Crystal; Symmetry; Case; Method; Result
Zr2TeS2Se; -; ultrathin sheet; PBEsol; "average nearest-neighbor distance 2.612 Å; distance between the outermost atomic planes 3.474 Å; a 3.713 Å; lattice parameter b 6.444 Å; average Zr-site bond length (6 nearest neighbors) 2.665 Å"
TaNb2WRu2; P4mm; (110) biaxial strain, ε∥ = +1.5%, ε⊥ = 0; r2SCAN; "average nearest-neighbor distance 2.751 Å; smallest first-neighbour distance of ruthenium 2.731 Å; longest center-to-vertex distance in the Ru coordination polyhedron 3.282 Å"
ScCrFeCoO6; R3; +0.75% shear strain between [1-100] and [0001]; PBEsol; "average nearest-neighbor distance 1.937 Å; smallest first-neighbour distance of iron 1.956 Å; longest center-to-vertex distance in the Fe coordination polyhedron 2.119 Å"
AlP; Fm-3m; lattice fixed to that of AlAs; PBE; "average nearest-neighbor distance 2.653 Å; average P-site bond length (6 nearest neighbors) 2.653 Å"